Crystal  Symmetry  Case  Functional  Average DOS within approximately ±0.2 eV of the Fermi level [states/eV per atom]
Ga2B2N3As  P3m1  at 6 GPa  HSE  0.183
Pd7PbSb2  Fmmm  -  DFT-LDA  0.263